Simulation summary

[r²SCAN] tetragonal AlPt₃ in P4/mbm, Mg incorporated on the Al sublattice (Mg_Al), 1 of 8 replaced: a-axis length = 5.475 Å, unit-cell edge length c = 7.899 Å, mean distance between the dopant and its 10 nearest neighbours = 2.720 Å, change in cell volume per atom = 0.336 %
[PBEsol] TlF, (010) film, about 9 Å thick: a-axis length = 4.246 Å, unit-cell edge length b = 4.965 Å, mean nearest-neighbour (NN) spacing = 2.447 Å, thickness excluding van der Waals radii = 6.269 Å
[r²SCAN] Mn4RhCo3 in I4/mmm: a-axis length = 4.084 Å, unit-cell edge length c = 11.62 Å
[r²SCAN] tetragonal Ir₅Sc₂P₂ in P4/mmm, Pt incorporated on the Ir sublattice (Pt_Ir) (14-fold site), 1 of 20 replaced: a-axis length = 4.013 Å, unit-cell edge length c = 8.425 Å, mean distance between the dopant and its 14 nearest neighbours = 2.887 Å, change in cell volume per atom = 0.259 %
[r²SCAN] monoclinic Zn₂CdS₂Se in Cm, In incorporated on the Cd sublattice (In_Cd) (next to 4 S), 1 of 6 replaced: a-axis length = 6.899 Å, unit-cell edge length b = 3.983 Å, unit-cell edge length c = 19.98 Å, mean distance between the dopant and its 4 nearest neighbours = 2.575 Å, change in cell volume per atom = 1.027 %
[r²SCAN] tetragonal TaNbGe₂Sb₂ in P4mm: a-axis length = 3.735 Å, unit-cell edge length c = 8.206 Å, crystallographic density Dx = 9.610 g cm⁻³, mean nearest-neighbour (NN) spacing = 2.757 Å, average distance d_avg from Ta to the 9 nearest atoms = 2.836 Å
[PBEsol] orthorhombic MoCS in Cmc2₁: a-axis length = 3.015 Å, unit-cell edge length b = 10.10 Å, unit-cell edge length c = 4.542 Å
[HSE06] orthorhombic Bi₂S₂Se in Immm: a-axis length = 4.096 Å, unit-cell edge length b = 5.529 Å, unit-cell edge length c = 13.25 Å, crystallographic density Dx = 6.208 g cm⁻³, mean nearest-neighbour (NN) spacing = 2.815 Å, min. internuclear distance = 2.786 Å
[r²SCAN] Zr5SnSb2 in C2/c: a-axis length = 12.57 Å, unit-cell edge length b = 11.21 Å, unit-cell edge length c = 5.675 Å
[r²SCAN] tetragonal AgTaHf in P4/nmm, Zr incorporated on the Ta sublattice (Zr_Ta), 1 of 8 replaced: a-axis length = 3.430 Å, unit-cell edge length c = 9.699 Å, mean distance between the dopant and its 14 nearest neighbours = 3.139 Å, change in cell volume per atom = 1.079 %
[r²SCAN] cubic V₇Ge in Pm3̄, In incorporated on the Ge sublattice (In_Ge), 1 of 4 replaced: a-axis length = 4.765 Å, mean distance between the dopant and its 12 nearest neighbours = 2.741 Å, change in cell volume per atom = 1.603 %
[r²SCAN] rhombohedral GaHf₂N in R3̄m: a-axis length = 3.200 Å, unit-cell edge length c = 20.79 Å
[r²SCAN] orthorhombic InZnNO in Pmc2₁, Sn incorporated on the In sublattice (Sn_In), 1 of 8 replaced: a-axis length = 3.456 Å, unit-cell edge length b = 5.814 Å, unit-cell edge length c = 5.475 Å, mean distance between the dopant and its 4 nearest neighbours = 2.053 Å, change in cell volume per atom = 0.584 %
[r²SCAN] tetragonal AuMg₄O₅ in I4/m: a-axis length = 6.951 Å, unit-cell edge length c = 4.217 Å, crystallographic density Dx = 6.098 g cm⁻³, mean nearest-neighbour (NN) spacing = 2.058 Å, average distance d_avg from Au to the 6 nearest atoms = 2.307 Å
[PBEsol] InSbSe₃, 2D form: a-axis length = 3.931 Å, unit-cell edge length b = 6.815 Å, thickness excluding van der Waals radii = 6.883 Å
[r²SCAN] monoclinic AgPt₂Mn in P2/m, Cu incorporated on the Pt sublattice (Cu_Pt), 1 of 16 replaced: a-axis length = 2.817 Å, unit-cell edge length b = 2.817 Å, unit-cell edge length c = 7.750 Å, mean distance between the dopant and its 12 nearest neighbours = 2.767 Å, change in cell volume per atom = -0.507 %